DFT results

We ran mTASK on Ge substituting for Al (5-fold site) in BaZnAl3 (I4mm) (1 in 15) and found that its density of states within about 0.4 eV of the Fermi level is 0.253 states/eV per atom. When neutral Vac(Cu) (site 2 of 2) in monoclinic Y-Cu-Al compound YCuAl2 (C2/m, No. 12) (36-atom cell) is calculated with SOGGA, the density of states within about 0.4 eV of the Fermi level is 0.560 states/eV per atom. When neutral Rh(Zr) in cubic Mg-Zr-Rh-Ni compound MgZrRhNi (F-43m, No. 216) (32-atom cell) is calculated with MS0, the density of states within about 0.4 eV of the Fermi level is 0.648 states/eV per atom. We ran DFT-r2SCAN on Ga(In) in hexagonal Hf-Ru-In compound Hf6RuIn2 (P-62m, No. 189) (1 in 6) and found that its density of states within about 0.4 eV of the Fermi level is 0.942 states/eV per atom. We ran r²SCAN+SOC on a neutral As-on-Ti antisite in ZrTiAs2Te2 (Imm2) (30-atom cell) and found that its density of states within about 0.4 eV of the Fermi level is 0.308 states/eV per atom. We ran DFT-r2SCAN on Cu(Ni) in beta1-Ni3Si (1 in 24) and found that its density of states within about 0.4 eV of the Fermi level is 0.520 states/eV per atom. When Ti(Hf) (site 1 of 2) in hexagonal AsC2Hf4Sb (P-6m2, No. 187) (1 in 16) is calculated with r²SCAN+SOC, the density of states within about 0.4 eV of the Fermi level is 0.417 states/eV per atom. When Cl(Te) in tetragonal P2Pd7SnTe2 (I4/mmm, No. 139) (1 in 4) is calculated with mBEEF (remark: doubtful: the average over energy may be far from the value at the Fermi level itself, and can even change the other way), the density of states within about 0.4 eV of the Fermi level is 0.379 states/eV per atom. When Ge substituting for Al in V6AlSn (Pm-3) (1 in 4) is calculated with DFT-PBEsol, the density of states within about 0.4 eV of the Fermi level is 1.369 states/eV per atom, the spin polarisation near the Fermi level is -2.01 %, the net spin moment of the cell is 1.448 μB and the largest spin moment on one atom is 0.048 μB. We ran optB88-vdW on neutral Vac(Hf) (site 2 of 4) in rhombohedral hafnium carbide (Hf7C3) (R-3m, No. 166) (30-atom cell) and found that its density of states within about 0.4 eV of the Fermi level is 0.681 states/eV per atom. We ran DFT-HSE06 on Be on the Ag site in L12 Pt3Ag (1 of 8 replaced) and found that its density of states within about 0.4 eV of the Fermi level is 0.594 states/eV per atom. We ran PBEsol+U+SOC on tetragonal ClNU (P4/nmm, No. 129) (remark: doubtful) and found that its density of states within about 0.4 eV of the Fermi level is 0.004 states/eV per atom.